DFT results

Task: estimate the r2SCAN on r2SCAN+rVV10 geometries result for a slab model of the orthorhombic Pca21 Hf₀.₅Zr₀.₅O₂ (111) surface (free-standing, 6 cation layers) (polar axis c, Hf and Zr in alternate planes, with 1 × (OH⁻ added on the positive face and H⁺ added on the negative face), doped with 2 N for O and 1 O vacancy per 45 Å² cell, dopants in the outermost cation layer at the polarization's positive face) (remark: not checked against measurements; includes a lasting rearrangement of the host).
Answer: reaction energy for N doping by NH₃ with H₂O given off 2.130 eV per N

Task: estimate the one-shot HSE06 on r2SCAN+rVV10 orbitals and geometries result for a β-Ga₂O₃ film (C2/m phase, (100) orientation, free-standing, 6 cation layers) (indexed on a 12.2 × 3.0 × 5.8 Å cell, 2×1 cell, bare, doped with 2 N for O and 1 O vacancy per 35 Å² cell, dopants in the outermost cation layer) (remark: not checked against measurements).
Answer: reaction energy for N doping by NH₃ with H₂O given off 2.075 eV per N